Simulation summary

Mo–Ba pair (neutral atoms, isolated), lowest electronic state found, relative to the separated-atom limit / scalar-relativistic LDA (remark: not checked against measurements) / potential energy of interaction with the atoms 0.35 Å apart: 8767.7 eV / potential energy of interaction with the atoms 0.4 Å apart: 6038.7 eV / potential energy of interaction with the atoms 0.45 Å apart: 4349.0 eV / potential energy of interaction with the atoms 0.5 Å apart: 3224.2 eV / potential energy of interaction with the atoms 0.6 Å apart: 1834.5 eV / potential energy of interaction with the atoms 0.7 Å apart: 1059.2 eV
an isolated pair of neutral Pb and Bi atoms, lowest electronic state found, relative to the separate atoms / scalar-relativistic PBE0 (remark: not checked against measurements; lacks spin-orbit coupling, which matters here) / potential energy of interaction with the atoms 2 Å apart: 4.637 eV / potential energy of interaction with the atoms 2.2 Å apart: 0.508 eV / potential energy of interaction with the atoms 2.4 Å apart: -1.164 eV / potential energy of interaction with the atoms 2.6 Å apart: -1.918 eV
an isolated pair of neutral Rh and Ta atoms, lowest electronic state found, relative to the separate atoms / scalar-relativistic Hartree-Fock (remark: not checked against measurements) / potential energy of interaction with the atoms 0.8 Å apart: 638.2 eV / potential energy of interaction with the atoms 0.9 Å apart: 374.8 eV / potential energy of interaction with the atoms 1 Å apart: 223.5 eV
an isolated pair of neutral Be and Fe atoms, lowest electronic state found, relative to the separate atoms / scalar-relativistic Hartree-Fock (remark: not checked against measurements) / potential energy of interaction with the atoms 0.35 Å apart: 623.0 eV / potential energy of interaction with the atoms 0.4 Å apart: 443.2 eV / potential energy of interaction with the atoms 0.45 Å apart: 326.5 eV / potential energy of interaction with the atoms 0.5 Å apart: 246.0 eV / potential energy of interaction with the atoms 0.6 Å apart: 142.4 eV / potential energy of interaction with the atoms 0.7 Å apart: 83.04 eV
an isolated pair of neutral B and Os atoms, lowest electronic state found, relative to the separate atoms / scalar-relativistic MP2 (remark: not checked against measurements; lacks spin-orbit coupling, which matters here) / potential energy of interaction with the atoms 0.7 Å apart: 188.7 eV / potential energy of interaction with the atoms 0.8 Å apart: 110.0 eV / potential energy of interaction with the atoms 0.9 Å apart: 64.38 eV / potential energy of interaction with the atoms 1 Å apart: 37.39 eV / potential energy of interaction with the atoms 1.1 Å apart: 19.93 eV / potential energy of interaction with the atoms 1.2 Å apart: 9.359 eV
P–Ba pair (neutral atoms, isolated), lowest electronic state found, relative to the separated-atom limit / scalar-relativistic Hartree-Fock (remark: not checked against measurements) / potential energy of interaction with the atoms 2 Å apart: 3.591 eV / potential energy of interaction with the atoms 2.2 Å apart: 1.351 eV / potential energy of interaction with the atoms 2.4 Å apart: 0.350 eV
an isolated pair of neutral V and Ag atoms, lowest electronic state found, relative to the separate atoms / scalar-relativistic LDA (remark: not checked against measurements) / potential energy of interaction with the atoms 1.2 Å apart: 49.21 eV / potential energy of interaction with the atoms 1.3 Å apart: 31.10 eV / potential energy of interaction with the atoms 1.4 Å apart: 19.37 eV / potential energy of interaction with the atoms 1.5 Å apart: 11.80 eV / potential energy of interaction with the atoms 1.6 Å apart: 6.899 eV / potential energy of interaction with the atoms 1.8 Å apart: 1.569 eV
Fe–Bi pair (neutral atoms, isolated), lowest electronic state found, relative to the separated-atom limit / scalar-relativistic CCSD(T) (remark: not checked against measurements; lacks spin-orbit coupling, which matters here; less sure, as one determinant describes the pair poorly) / potential energy of interaction with the atoms 1.5 Å apart: 23.88 eV